Ir2VAl [Fm-3m]
functional: PET-OMat-S (machine-learned potential)
remark: without LO-TO splitting
top optical phonon: 302 cm-1

BaGaO3 [No. 221]
functional: PBEsol
remark: without LO-TO splitting
top optical phonon: 510 cm-1